SCAN gives CuPt-type In0.5Ga0.5As (+1.5% uniaxial strain along [0001]) a ΔE vs. the undeformed cell of 1.804 meV/atom and a uniaxial stress σ (positive in tension) of 1.658 GPa.